Computed values

* NbTaCSi (space group R3m, No. 160): SevenNet-l3i5 (machine-learned potential) bulk modulus B 179 GPa
* Hf2Ti2NbN5 (space group R3m, No. 160): PET-OMat-S (machine-learned potential) bulk modulus B 266 GPa